Simulation summary

SiO2 (amorphous, Si-CH3 coverage 4.1 nm⁻²), etch step (*O)3Si(CH3) + HF(g) + NH3(g) → (*O)3SiF + CH4(g) + NH3(g) (HF replacing CH3, with NH3 as the proton's relay), reaction site: Si, initial bonds to O: 1.61, 1.64 and 1.66 Å, to C: 1.84 Å, bond broken: 1.84 Å, cell area: 1.45 nm² / RPBE//r2SCAN+rVV10 (remark: r2SCAN+rVV10 missed its lab check on barriers; a higher saddle may lie on the way; may include the release of crowding strain; one patch of a glass that a learned potential made; one site of one small amorphous model; the saddle covers only a later part of the step) / Ea (from the adsorbed state): 1.91 eV / energy of the transition state with respect to the infinitely separated reactants: 1.30 eV
amorphous InGaZnO4 quenched at 3 K/ps, Ga atom (bonded to 5 O at 1.88 to 2.05 Å), quenched, defect-free, sample ID 8 / r2SCAN with semicore states (remark: such values missed their lab check; a learned potential made the glass) / ⁷¹Ga quadrupolar coupling constant C_Q: 27.6 MHz
sublimation Ga2(NHtBu)2Cl4(s) → Ga2(NHtBu)2Cl4(g), crystalline molecular solid, P21/c symmetry, primitive-cell Z = 2 / rev-vdW-DF2 (remark: this method missed its lab check on differences between like compounds; this functional's sublimation energies depend on the pseudopotentials) / E_sub (no ZPE or thermal corrections): 122.7 kJ/mol / Δ_subH at 298 K: 118.9 kJ/mol / E(unrelaxed isolated molecule) − E(crystal per molecule): 127.2 kJ/mol / single-molecule energy change on optimisation in vacuo from the solid-state geometry: -4.5 kJ/mol
COOH/Mo(111) / rev-vdW-DF2 / nearest-neighbour O_ads–Mo_surf distance: 2.14 Å / nearest-neighbour C_ads–Mo_surf distance: 2.12 Å / maximum O-C bond length within the adsorbate: 1.42 Å / d_O–H of the adsorbed species: 0.98 Å
an NbOI2-type monolayer of NbOI2, at -4% biaxial strain, relaxed from a polar start / DFT-r2SCAN (remark: not checked against measurements; it has no polar well) / valence band edge referenced to the upper vacuum level: -5.264 eV / conduction band minimum relative to the top vacuum level: -4.423 eV
w-aluminium nitride, carbon–germanium complex (CN–GeAl), lowest-energy configuration for each charge state / DFT-HSE06 (remark: not checked against measurements) / (1+/0) thermodynamic transition level above the valence band edge: 0.90 eV / shift per unit pressure of the (+1/0) defect level measured from the valence band edge, ET − EV: -1 meV/GPa / rate of change with pressure of EC − ET for the (+1/0) level: 44 meV/GPa
pair of neutral Al and Mo atoms in vacuum, pair energy minus the sum of the isolated-atom energies, lowest state found / scalar-relativistic MP2 (remark: not checked against measurements) / interatomic potential energy U(r) at r = 2.2 Å: -0.457 eV / interatomic potential energy U(r) at r = 2.4 Å: -0.782 eV
single interstitial Cu atom in a-ZnSnO3, charge state +2, ground-state site in each structural model, averaged over models / DFT-r2SCAN (remark: a learned potential made the glass) / q_Bader(Cu): 1.17 e / M_tot: 1 μ_B
bare Cu(111), (tert-butyl)(dimethylamino)dimethylsilane adsorbed, 0.88 nm² cell / rev-vdW-DF2//r2SCAN+rVV10 (remark: this method missed its lab check on desorption) / ΔE_ads for the molecularly adsorbed state (negative = stable): -0.68 eV
ZnO in the flat-layer P6_3/mmc-type hexagonal structure (planarity imposed), 66.7% of cation sites occupied by Mg, cell and ions relaxed to zero stress, single Mg32Zn16O48 SQS cell / r2SCAN+rVV10 (remark: not checked against measurements) / lattice constant a: 3.464 Å / c-axis lattice parameter: 4.241 Å
monoclinic hafnium dioxide, nitrogen at an interstitial site (N_i), N↑ − N↓ equivalent to 1 μB at q = -2 and 0 μB at q = -3 / HISS (remark: one charge is never the lowest (negative U); the same atoms are lower as another defect; the host also self-traps holes; such values missed their lab check) / vertical luminescence energy for valence-band hole capture, initial defect charge -3: 1.75 eV / vertical excitation energy from the VBM to the defect level, initial charge state -2: 5.68 eV
the reaction Ru(C2H5)Cp(CO)2* → RuCp(CO)2* + C2H5* on Ru(0001) precovered with 7.5 H per nm², 1.59 nm² cell / harmonic transition-state theory on optB88-vdW//rev-vdW-DF2 (remark: the same calculation in rev-vdW-DF2 missed its lab check on clean surfaces' barriers; may be too fast, as any rise to the separated fragments isn't counted) / log10(k1/s⁻¹), forward step, T = 200 °C: 6.9 / log10(k1/s⁻¹), forward step, T = 300 °C: 8.0 / log10(k1/s⁻¹), forward step, T = 400 °C: 8.7 / log10(reaction probability per collision from the gas) at 300 °C, site blocking by the layer ignored: 0.0
Cl-terminated Si(111) with one Cl per top-layer Si atom, etch step (*Si)SiCl3 + *Si-Cl → *Si-*Si + SiCl4(g), where the two that stay were already bonded before the step (SiCl4 leaving, with a neighbour's Cl; once the site has reacted with 2 HCl), cell area 1.15 nm² / transition-state theory on HSE06-D3(BJ)//r2SCAN+rVV10 (remark: r2SCAN+rVV10 missed its lab check on barriers; includes the strain of a crowded layer) / log10(k [s⁻¹]) of the activated step at 25 °C: 6.3 / log10(k [s⁻¹]) of the activated step at 250 °C: 9.5 / log10(k [s⁻¹]) of the activated step at 600 °C: 11.2
electron-impact fragmentation of AlH2Br gas into the cation AlH2⁺ and the atomic anion Br⁻ / ωB97M-V//ωB97X-D3(BJ) (remark: not checked against measurements) / thermodynamic threshold energy at 0 K: 8.16 eV
a-Si3N4 surface model with 4.3 NH2 sites and 4.3 NH sites per nm², etch step (*N)2(*NH)SiF + HF(g) → (*N)2SiF2 + *NH2 (HF breaking the Si-N back bond (to *NH)), cleavage of the 1.70 Å bond of the Si initially coordinated by F at 1.61 Å and N at 1.70, 1.78 and 1.82 Å, cell area 1.16 nm² / HSE06-D3(BJ)//r2SCAN+rVV10 (remark: not checked against measurements; one patch of a glass that a learned potential made; one site of one small amorphous model; the surface is metastable, as it has a lower form) / reactant adsorption energy (negative if bound): -0.55 eV
three-coordinated Si defect (2 × Si, 1 × O neighbors) near the interface of Si(001) with a SiO2/HfO2 stack, SiO2 next to the Si, 0.6 Å into the Si from interface 1, the upper (001) face of Si against SiO2, total charge 0, reaction: Si-H → bare Si + H on a nearby anion / DFT-HSE06 (remark: one path at one site in one model; the products have a lower arrangement; this method missed its lab check) / back-reaction barrier, Eb,rev: 0.14 eV / energy of reaction (final minus initial state): 3.14 eV